Calculated properties

rutile TiO2 with 1 Ti replaced by Mg and 1 oxygen vacancy in a supercell of 8 formula units, (110) film with in-plane lattice fixed to RuO2, most favorable arrangement found, P1 symmetry, a ≤ b in the ideal rutile frame / r²SCAN+rVV10 (remark: this method missed its lab check; for one orientation of the dopants; the cell is polar, so this may be a frozen ferroelectric's response; r2SCAN+rVV10 missed a lab check of how strain shifts anatase's soft mode; undoped rutile TiO2 comes out much too soft) / frequency of the a-polarised soft phonon 29 cm-1 / polar soft-mode frequency ωSM along b 29 cm-1 / soft-mode frequency ωs in the c direction 29 cm-1 / a-axis soft-mode contribution normalized to the a-axis ionic dielectric constant 0.31 / soft-mode fraction of the ionic dielectric tensor component ε_ion,bb 0.21 / fraction of the c-axis ionic permittivity due to the soft mode 0.34
perovskite BaTiO3 with 2 Y substituting for Ba and 1 Ba vacancy per 8 formula units, lowest-energy configuration found, zero stress, space group P4mm, pseudocubic axes with a ≤ b ≤ c / LDA (remark: the same calculation in r2SCAN+rVV10 missed its lab check; functionals give different forms of the perovskite cell; the cell is polar, so this may be a frozen ferroelectric's response) / frequency of the a-polarised soft phonon 192 cm-1 / polar soft-mode frequency ωSM along b 192 cm-1 / soft-mode frequency ωs in the c direction 185 cm-1 / a-axis soft-mode contribution normalized to the a-axis ionic dielectric constant 0.22 / soft-mode fraction of the ionic dielectric tensor component ε_ion,bb 0.22 / fraction of the c-axis ionic permittivity due to the soft mode 0.17
8-formula-unit perovskite CaTiO3 cell containing 2 Y in place of Ti and 1 vacant O site, lowest-energy configuration found, zero stress, space group P1, pseudocubic axes with a ≤ b ≤ c / r²SCAN+rVV10 (remark: this method missed its lab check; the cell is polar, so this may be a frozen ferroelectric's response) / frequency of the a-polarised soft phonon 132 cm-1 / polar soft-mode frequency ωSM along b 108 cm-1 / soft-mode frequency ωs in the c direction 83 cm-1 / a-axis soft-mode contribution normalized to the a-axis ionic dielectric constant 0.15 / soft-mode fraction of the ionic dielectric tensor component ε_ion,bb 0.06 / fraction of the c-axis ionic permittivity due to the soft mode 0.06
perovskite-type BaTiO3 co-doped on the O sublattice with 1 N and 1 F per 8 formula units, lowest-energy config. found, stress = 0, SG Cm, pseudocubic a ≤ b ≤ c / LDA (remark: the same calculation in r2SCAN+rVV10 missed its lab check; the cell is polar, so this may be a frozen ferroelectric's response) / frequency of the a-polarised soft phonon 52 cm-1 / polar soft-mode frequency ωSM along b 52 cm-1 / soft-mode frequency ωs in the c direction 167 cm-1 / a-axis soft-mode contribution normalized to the a-axis ionic dielectric constant 0.49 / soft-mode fraction of the ionic dielectric tensor component ε_ion,bb 0.49 / fraction of the c-axis ionic permittivity due to the soft mode 0.31
rutile TiO2/SiO2 (100) superlattice, 2 and 2 cation planes in turn, stress-free, space group Pmn21, the ideal rutile cell's axes / PBEsol (remark: the same calculation in r2SCAN+rVV10 missed its lab check; undoped rutile TiO2 comes out much too soft) / frequency of the a-polarised soft phonon 290 cm-1 / polar soft-mode frequency ωSM along b 258 cm-1 / soft-mode frequency ωs in the c direction 135 cm-1 / a-axis soft-mode contribution normalized to the a-axis ionic dielectric constant 0.54 / soft-mode fraction of the ionic dielectric tensor component ε_ion,bb 0.46 / fraction of the c-axis ionic permittivity due to the soft mode 0.71
perovskite (SrTiO3)_4 containing 1 Ti-site Ga and 1 O-site F, most stable of the arrangements considered, mechanically free, symmetry Pm, pseudocubic a, b, c from shortest to longest / PBEsol (remark: the same calculation in r2SCAN+rVV10 missed its lab check; the cell is polar, so this may be a frozen ferroelectric's response; omits the quantum motion that keeps real SrTiO3 non-polar) / frequency of the a-polarised soft phonon 125 cm-1 / polar soft-mode frequency ωSM along b 124 cm-1 / soft-mode frequency ωs in the c direction 119 cm-1 / a-axis soft-mode contribution normalized to the a-axis ionic dielectric constant 0.57 / soft-mode fraction of the ionic dielectric tensor component ε_ion,bb 0.49 / fraction of the c-axis ionic permittivity due to the soft mode 0.43
Ca2TiO4 in the Ruddlesden-Popper structure, film orientation: (001), biaxial strain: -2%, space group: Pbca, axes: ideal Ruddlesden-Popper cell, a ≤ b / r²SCAN+rVV10 (remark: this method missed its lab check; r2SCAN+rVV10 missed a lab check of how strain shifts anatase's soft mode) / frequency of the a-polarised soft phonon 104 cm-1 / polar soft-mode frequency ωSM along b 104 cm-1 / soft-mode frequency ωs in the c direction 326 cm-1 / a-axis soft-mode contribution normalized to the a-axis ionic dielectric constant 0.36 / soft-mode fraction of the ionic dielectric tensor component ε_ion,bb 0.36 / fraction of the c-axis ionic permittivity due to the soft mode 0.37
rutile-structured TiO2 with Ti-site Ge substitution (1 in 8 f.u.), (110)-oriented film under 0% epitaxial strain, C2/m symmetry, axes of the ideal rutile cell, a ≤ b / r²SCAN+rVV10 (remark: this method missed its lab check; for one orientation of the dopants; r2SCAN+rVV10 missed a lab check of how strain shifts anatase's soft mode; undoped rutile TiO2 comes out much too soft) / frequency of the a-polarised soft phonon 81 cm-1 / polar soft-mode frequency ωSM along b 81 cm-1 / soft-mode frequency ωs in the c direction 109 cm-1 / a-axis soft-mode contribution normalized to the a-axis ionic dielectric constant 0.23 / soft-mode fraction of the ionic dielectric tensor component ε_ion,bb 0.23 / fraction of the c-axis ionic permittivity due to the soft mode 0.45
anatase TiO2, (100) film at +1% biaxial strain, space group Imma, the ideal anatase cell's axes / r²SCAN+rVV10 (remark: this method missed its lab check; r2SCAN+rVV10 missed a lab check of how strain shifts anatase's soft mode) / frequency of the a-polarised soft phonon 257 cm-1 / polar soft-mode frequency ωSM along b 215 cm-1 / soft-mode frequency ωs in the c direction 332 cm-1 / a-axis soft-mode contribution normalized to the a-axis ionic dielectric constant 0.79 / soft-mode fraction of the ionic dielectric tensor component ε_ion,bb 0.88 / fraction of the c-axis ionic permittivity due to the soft mode 1
rutile TiO2 with 1 Al for Ti and 1 interstitial H in 8 formula units, lowest arrangement found, (101) film clamped to the lattice of RuO2, space group P1, the ideal rutile cell's axes / LDA (remark: the same calculation in r2SCAN+rVV10 missed its lab check; for one orientation of the dopants; r2SCAN+rVV10 missed a lab check of how strain shifts anatase's soft mode; undoped rutile TiO2 comes out much too soft) / frequency of the a-polarised soft phonon 62 cm-1 / polar soft-mode frequency ωSM along b 62 cm-1 / soft-mode frequency ωs in the c direction 121 cm-1 / a-axis soft-mode contribution normalized to the a-axis ionic dielectric constant 0.23 / soft-mode fraction of the ionic dielectric tensor component ε_ion,bb 0.16 / fraction of the c-axis ionic permittivity due to the soft mode 0.44
rutile-type TiO2 with 1 Al and 1 V substituted on the Ti sublattice per 8-formula-unit cell, lowest-energy configuration found, relaxed to zero stress, space group P1, parent rutile axes with a ≤ b / r²SCAN+rVV10 (remark: this method missed its lab check; the cell is polar, so this may be a frozen ferroelectric's response; undoped rutile TiO2 comes out much too soft) / frequency of the a-polarised soft phonon 133 cm-1 / polar soft-mode frequency ωSM along b 97 cm-1 / soft-mode frequency ωs in the c direction 204 cm-1 / a-axis soft-mode contribution normalized to the a-axis ionic dielectric constant 0.21 / soft-mode fraction of the ionic dielectric tensor component ε_ion,bb 0.10 / fraction of the c-axis ionic permittivity due to the soft mode 0.32
rutile-structured TiO2 with Ti-site Ce substitution (1 in 8 f.u.), stress-free, space group P1, the ideal rutile cell's axes a ≤ b / LDA (remark: the same calculation in r2SCAN+rVV10 missed its lab check; functionals disagree on how polar it is; the cell is polar, so this may be a frozen ferroelectric's response; undoped rutile TiO2 comes out much too soft) / frequency of the a-polarised soft phonon 23 cm-1 / polar soft-mode frequency ωSM along b 32 cm-1 / soft-mode frequency ωs in the c direction 32 cm-1 / a-axis soft-mode contribution normalized to the a-axis ionic dielectric constant 0.14 / soft-mode fraction of the ionic dielectric tensor component ε_ion,bb 0.68 / fraction of the c-axis ionic permittivity due to the soft mode 0.29
Ruddlesden-Popper Sr2TiO4 in which potassium occupies 2 of the Sr sites and tantalum occupies 2 of the Ti sites in each 4-formula-unit cell, lowest arrangement found, stress-free, space group P4mm, the ideal Ruddlesden-Popper cell's axes a ≤ b / r²SCAN+rVV10 (remark: this method missed its lab check; functionals disagree on whether it's polar; the cell is polar, so this may be a frozen ferroelectric's response) / frequency of the a-polarised soft phonon 55 cm-1 / polar soft-mode frequency ωSM along b 55 cm-1 / soft-mode frequency ωs in the c direction 120 cm-1 / a-axis soft-mode contribution normalized to the a-axis ionic dielectric constant 0.19 / soft-mode fraction of the ionic dielectric tensor component ε_ion,bb 0.19 / fraction of the c-axis ionic permittivity due to the soft mode 0.18
perovskite (SrTiO3)_4 containing 1 substitutional Hf at Ti positions, (001) film, 0% epitaxial strain, P1 structure, pseudocubic cell with a ≤ b / r²SCAN+rVV10 (remark: this method missed its lab check; for one orientation of the dopants; the cell is polar, so this may be a frozen ferroelectric's response; r2SCAN+rVV10 missed a lab check of how strain shifts anatase's soft mode; omits the quantum motion that keeps real SrTiO3 non-polar) / frequency of the a-polarised soft phonon 95 cm-1 / polar soft-mode frequency ωSM along b 97 cm-1 / soft-mode frequency ωs in the c direction 51 cm-1 / a-axis soft-mode contribution normalized to the a-axis ionic dielectric constant 0.16 / soft-mode fraction of the ionic dielectric tensor component ε_ion,bb 0.12 / fraction of the c-axis ionic permittivity due to the soft mode 0.12
perovskite phase of SrHfO3, (001) film, biaxial ε∥ = +1%, SG Pnma, pc axes a ≤ b / r²SCAN+rVV10 (remark: this method missed its lab check; r2SCAN+rVV10 missed a lab check of how strain shifts anatase's soft mode) / frequency of the a-polarised soft phonon 126 cm-1 / polar soft-mode frequency ωSM along b 126 cm-1 / soft-mode frequency ωs in the c direction 126 cm-1 / a-axis soft-mode contribution normalized to the a-axis ionic dielectric constant 0.18 / soft-mode fraction of the ionic dielectric tensor component ε_ion,bb 0.18 / fraction of the c-axis ionic permittivity due to the soft mode 0.28
8-formula-unit perovskite BaTiO3 cell containing 1 Ca in place of Ti and 1 vacant O site, lowest-energy configuration found, zero stress, space group P1, pseudocubic axes with a ≤ b ≤ c / PBEsol (remark: the same calculation in r2SCAN+rVV10 missed its lab check; a lower form of the perovskite cell exists; functionals give different space groups; the cell is polar, so this may be a frozen ferroelectric's response) / frequency of the a-polarised soft phonon 43 cm-1 / polar soft-mode frequency ωSM along b 119 cm-1 / soft-mode frequency ωs in the c direction 143 cm-1 / a-axis soft-mode contribution normalized to the a-axis ionic dielectric constant 0.43 / soft-mode fraction of the ionic dielectric tensor component ε_ion,bb 0.11 / fraction of the c-axis ionic permittivity due to the soft mode 0.12